{"formula": "La3Ni2In3", "sg": "C2/m, No. 12", "xc": "r2SCAN meta-GGA", "N(E_F) [per eV per atom]": 0.61}
{"formula": "CO2", "sg": "P4_2/mnm, No. 136", "xc": "r²SCAN+rVV10", "mean atoms-in-molecules (AIM) charge on C [e]": 2.39, "mean atoms-in-molecules (AIM) charge on O [e]": -1.19}
{"formula": "FeNi5Al4", "sg": "P4/mmm", "xc": "r2SCAN meta-GGA", "magnetization [T]": 0.39, "degree of spin polarisation at the Fermi energy [%]": -29}
{"formula": "Na2CaTiO4", "sg": "I-42m", "xc": "r²SCAN + SOC", "spin-orbit-induced spin splitting in the valence band [meV]": 0.00, "CB spin splitting [meV]": 0.00}
{"formula": "TiV2Al2", "sg": "P4/mbm", "xc": "r2SCAN meta-GGA", "V_zz(Ti) [×10²¹ V/m²]": 0.67, "EFG asymmetry parameter η at the Ti site": 0.00, "magnitude of the Ti quadrupole coupling constant [MHz]": 3.98, "highest zero-field quadrupole resonance frequency of the Ti nuclei [MHz]": 0.852, "V_zz(V) [×10²¹ V/m²]": -3.98, "EFG asymmetry parameter η at the V site": 0.12}
{"formula": "Cs2SrEuSb2", "sg": "P-4m2", "xc": "r²SCAN+rVV10", "electron DOS effective mass [m0]": 0.47, "effective density of states at the conduction band edge at 300 K [cm^-3]": 8e+18, "gap to the next-higher conduction band in the same spin channel [eV]": 0.01, "valence-band separation E_v1 − E_v2 within the VBM spin channel [eV]": 0.00}
{"formula": "VCu2Au8", "sg": "C2/m", "xc": "r2SCAN meta-GGA", "absolute local spin moment on V including SOC [μ_B]": 2.25}
{"formula": "Fe5Rh", "sg": "C2/m, No. 12", "xc": "r2SCAN meta-GGA", "magnetization [T]": 2.33, "degree of spin polarisation at the Fermi energy [%]": -46}
{"formula": "MgPtZn11", "sg": "C2/m, No. 12", "xc": "r2SCAN meta-GGA", "avg. Bader vol. (Mg) [Å^3]": 7.0, "avg. Bader vol. (Pt) [Å^3]": 22.4, "avg. Bader vol. (Zn) [Å^3]": 15.1}
{"formula": "C8H20Br2CoO6", "sg": "P-1, No. 2", "xc": "r²SCAN+rVV10", "first-neighbor distance r(H–O) [Å]": 0.98, "first-neighbor distance r(H–C) [Å]": 1.09, "first-neighbor distance r(C–O) [Å]": 1.43, "first-neighbor distance r(Co–O) [Å]": 2.05, "first-neighbor distance r(H–Br) [Å]": 2.28}
{"formula": "Ge(N2H6)F6·H2O", "sg": "Pnma", "xc": "r²SCAN+rVV10", "E_form [eV per atom]": -1.48}
{"formula": "InSn2Se4", "sg": "I-42d, No. 122", "xc": "r²SCAN+rVV10", "N(E_F) with SOC [per eV per atom]": 0.25}